According to transition-state theory on HSE06-D3(BJ)//r2SCAN+rVV10, the reaction N-H* + hexyne → N-(hexyne·H)* (hexyne = 3-hexyne) on a-Si3N4 surface bearing 4.3 NH2 groups and 4.3 NH groups per nm² (1.16 nm² cell, gas at 10 Pa) (remark: r2SCAN+rVV10 missed its lab check on sticking probabilities; its edge-sharing tetrahedra may be unusually reactive; one patch of a glass that a learned potential made; the slab has a lower form) has an Arrhenius activation energy referenced to the adsorbed state at 250 °C of 1.96 eV, a log10(k/s⁻¹) from the adsorbed state at 250 °C of -7.8, a common logarithm of the rate coefficient for the reverse process (per second) at 250 °C of -13.2 and a log10 of the fraction of impinging molecules that react at 250 °C of -17.7.

At the transition-state theory on optB88-vdW//r2SCAN+rVV10 level, the reaction [C5H12O2Si]H* + RuO4 → [C5H12O2Si]ORuO2(OH)* at a full inhibitor layer of trimethoxy(propyl)silane (bound by Si(nPr)(OMe)3 + H* → SiC5H13O2* + CH4O; 2.8 per nm²) on amorphous SiO2 surface with an OH density of 4.1 nm⁻² (1.45 nm² cell, gas at 10 Pa) (remark: not checked against measurements; an unconfirmed saddle; one patch of a glass that a learned potential made; the slab has a lower form; with estimated vibrations) shows an Arrhenius activation energy referenced to the adsorbed state at 250 °C of 0.75 eV, a log10(k/s⁻¹) from the adsorbed state at 250 °C of 5.4, a common logarithm of the rate coefficient for the reverse process (per second) at 250 °C of 1.0 and a log₁₀ of the forward reaction rate per surface site (s⁻¹) at 250 °C, back reaction ignored of -2.6.